Simulation summary

We ran r²SCAN+rVV10 on a vacancy of Se in free-standing monolayer 1T-ZrSe2 (remark: depends on the cell's size; not checked against measurements) and found that its neutral defect formation energy relative to bulk Se is 2.80 eV, its ΔE_f, neutral charge state, Zr-rich conditions is 0.55 eV and its ΔE_f, neutral charge state, Se-rich conditions is 2.80 eV.
We ran rev-vdW-DF2 on Sb_S point defect in suspended monolayer 1T-SnS2 (remark: a lower bound, as the guest's own compounds aren't counted; not checked against measurements) and found that its uncharged-defect formation energy (Sn-rich, μ_Sb from solid Sb) is 1.56 eV and its uncharged-defect formation energy (S-rich, μ_Sb from solid Sb) is 2.12 eV.